Computed values

Q: What does DFT (PBEsol) give for monoclinic PbLi2GeSeS3 (space group Cm, monoclinic)?
A: The ε∞ (isotropic average) is 8.360 and the zero-frequency electronic refractive index (directional average) is 2.891.

Q: What does PET-MAD-S 1.6 (machine-learned potential) give for LaCuAs2 (space group R-3m)?
A: The second-order elastic constant C11 is 40.35 GPa, the second-order elastic constant C12 is 153.2 GPa, the second-order elastic constant C13 is 53.48 GPa, the second-order elastic constant C33 is 141.1 GPa and the second-order elastic constant C44 is -135.9 GPa.

Q: What does HSE06 hybrid DFT give for cubic InAgC4N4 (space group P-43m, cubic)?
A: The calculated E_gap is 5.74 eV.

Q: What does PET-MAD-S 1.6 (machine-learned potential) give for monoclinic VTaSi4 (space group Cm, monoclinic) (remark: doubtful: the cell is unstable against strain in DFT)?
A: The G_Hill is 65.74 GPa, the Young's modulus E in the Hill approximation is 169.0 GPa, the VRH Poisson's ratio is 0.286, the longitudinal sound velocity vl (polycrystalline) is 5.888 km s⁻¹, the aggregate shear-wave velocity VS is 3.225 km s⁻¹ and the Debye temperature derived from elastic moduli is 433.4 K.

Task: estimate the PBEsol+DMFT result for tetragonal Co2ZrCa (space group P4/mmm, tetragonal).
Answer: highest long-lived on-site d-electron moment in the paramagnetic (PM) phase 0.358 μB, max. instantaneous d moment 1.430 μB and QP mass enhancement 1.753

Q: What does SOGGA give for Au2PdZn (space group P4/mmm)?
A: The E_form is -0.20 eV atom⁻¹.

Task: estimate the r2SCAN meta-GGA result for hexagonal Zr2Hf (space group P6/mmm, hexagonal) (-1% isotropic strain within the (0001) plane).
Answer: electronic density of states near the Fermi level (within about 0.2 eV) 0.680 states/eV per atom, average electron speed at the Fermi level 4.021 10⁵ m/s, E(ε) − E(0) 3.452 meV per atom and mean in-plane normal stress in the tension-positive convention -2.478 GPa

Q: What does HSE06 hybrid DFT give for cubic Mg2AuHf (space group F-43m, cubic)?
A: The E_form is -0.19 eV atom⁻¹.

Q: What does r2SCAN meta-GGA give for MgCdTe2 (space group P-4m2)?
A: The cell length a is 4.612 Å, the lattice constant c is 6.482 Å, the calculated density is 4.721 g/cm^3, the average nearest-neighbor distance is 2.807 Å, the shortest Cd–neighbor distance in the first coordination shell is 2.842 Å and the distance from Cd to its farthest first-shell neighbor is 2.842 Å.

Q: What does r2SCAN meta-GGA give for NbAg4 (space group I4/m) (-3% biaxial strain in the (001) plane, other dimensions held)?
A: The electronic density of states near the Fermi level (within about 0.2 eV) is 0.803 states/eV per atom, the E(ε) − E(0) is 28.51 meV per atom and the mean in-plane normal stress in the tension-positive convention is -9.753 GPa.

Q: What does r2SCAN+rVV10 give for tetragonal Rh2CaGeP (space group I4mm, tetragonal) (constrained to the BaRh2GeP lattice)?
A: The electronic density of states near the Fermi level (within about 0.2 eV) is 0.329 states/eV per atom.

Q: What does r2SCAN meta-GGA give for Cs2AgCl (space group R3m)?
A: The E_form is -1.01 eV atom⁻¹.

Q: What does MACE-MPA-0 (machine-learned potential) give for cubic GeP2 (space group Pa-3, cubic) (P = 4 GPa)?
A: The lowest zone-center optical phonon frequency (negative if imaginary) is 96.92 cm^-1.

Task: estimate the DFT-LDA result for NaLi2Bi (space group R3m) (remark: doubtful: the gap is so narrow that the bands may be crossed or inverted).
Answer: calculated min. direct gap 0.016 eV

Task: estimate the HSE06 hybrid DFT result for TiNbCoSi2 (space group I-4m2) (at 7.5 GPa).
Answer: electronic density of states near the Fermi level (within about 0.2 eV) 0.420 states/eV per atom, spin polarization near EF 29.55 % and largest on-site spin moment 1.880 μB

Task: estimate the TM result for triclinic KYNa2I5Br (space group P1, triclinic) (constrained to the Na2YAgI5Br lattice).
Answer: calculated min. direct gap 3.545 eV

Task: estimate the r2SCAN meta-GGA result for CaMnSi2O6 (space group R-3) (-3% uniaxial strain along [11-20]).
Answer: magnetization M 0.50 μB per atom

Task: estimate the SevenNet-l3i5 (machine-learned potential) result for orthorhombic InMgNO (space group Pmc21, orthorhombic).
Answer: E_form -1.12 eV atom⁻¹

Task: estimate the MS2 result for Ta2NbPt3Al6 (space group Cmmm).
Answer: electronic density of states near the Fermi level (within about 0.4 eV) 0.444 states/eV per atom

Q: What does rVV10 give for monoclinic Zr2TeSe6 (space group C2/m, monoclinic) (remark: without LO-TO splitting)?
A: The maximum zone-center phonon frequency (no LO-TO splitting) is 227 cm^-1.

Task: estimate the r2SCAN meta-GGA result for Pt5Mg (space group P4/mmm) (remark: without LO-TO splitting).
Answer: maximum zone-center phonon frequency (no LO-TO splitting) 301 cm^-1

Q: What does r2SCAN+D3(BJ) give for Mo3S3Se2Te (space group P3m1) (+1.6% uniaxial strain along [1-100])?
A: The lowest zone-center optical phonon frequency (negative if imaginary) is 21.08 cm^-1.

Q: What does HSE06 hybrid DFT give for orthorhombic GeTa3C3Sn (space group Amm2, orthorhombic)?
A: The cell volume per atom is 16.7 Å^3/atom.

Task: estimate the r2SCAN meta-GGA result for monoclinic Ru2Ni2Sr2Si3Ge (space group C2, monoclinic) (+0.75% isotropic strain within the (001) plane).
Answer: cell length a 5.750 Å, cell length b 10.97 Å, lattice constant c 5.690 Å, calculated density 6.031 g/cm^3, average nearest-neighbor distance 2.514 Å and shortest Ru–neighbor distance in the first coordination shell 2.328 Å

Task: estimate the r2SCAN meta-GGA result for hexagonal PbSc2 (space group P63/mmc, hexagonal) (constrained to the Sc2Sn lattice).
Answer: lowest zone-center optical phonon frequency (negative if imaginary) 60.95 cm^-1

Q: What does DFT (PBEsol) give for orthorhombic CoSi (space group Pnma, orthorhombic) (under uniaxial strain of -0.5% in the [010] direction)?
A: The calculated E_gap is 0.00 eV.

Q: What does r2SCAN meta-GGA give for triclinic CdMgSe2 (space group P1, triclinic)?
A: The calculated density is 4.564 g/cm^3, the average nearest-neighbor distance is 2.591 Å, the cell length a is 4.097 Å, the cell length b is 6.614 Å, the lattice constant c is 8.144 Å and the mean interatomic distance between selenium and its 4 nearest neighbouring atoms is 2.629 Å.

Q: What does DFT (PBEsol) give for tetragonal Al5In2Sb7 (space group I-4m2, tetragonal) (remark: without LO-TO splitting)?
A: The maximum zone-center phonon frequency (no LO-TO splitting) is 325 cm^-1.

Task: estimate the r2SCAN+rVV10 result for tetragonal Cu2SrSiSe4 (space group I-42m, tetragonal) (constrained to the CaCu2SiSe4 lattice).
Answer: calculated E_gap 1.57 eV

Q: What does DFT (PBEsol) give for rutile GeO2 (space group P42/mnm, tetragonal) (remark: doubtful: two programs disagree under PBEsol)?
A: The calculated E_gap is 1.44 eV.
Experiment gives GeO2 (P42/mnm) an optical gap of 5.35 eV (rutile, direct-allowed transition).

Task: estimate the DFT (PBEsol) result for triclinic LiNa3H4S4 (space group P1, triclinic) (constrained to the Na3LiH4Se4 lattice) (remark: without LO-TO splitting).
Answer: maximum zone-center phonon frequency (no LO-TO splitting) 2565 cm^-1

Q: What does HSE06 hybrid DFT give for MnPt5 (space group Cmmm) (-2% biaxial strain in the (010) plane)?
A: The calculated E_gap is 0.00 eV.